Calculated properties

ruthenium phosphide Ru$_2$P (Fm$\bar{3}$m), (111) surface / DFT (r2SCAN) / surface formation energy: 1.9 J/m²
scandium gallium oxide ScGa$_3$O$_6$ (Ia$\bar{3}$) / DFT (r2SCAN) / net magnetic moment μ: 0.0 μB/atom
LiFeAlH6 (P31c), (10-10) surface, no spin / DFT (r2SCAN) / surface formation energy: 0.8 J/m²
zirconium tantalum carbide ZrTa$_2$C (P6$_3$/mmc), non-spin-polarized / DFT (r2SCAN) / V/N: 16 Å³/atom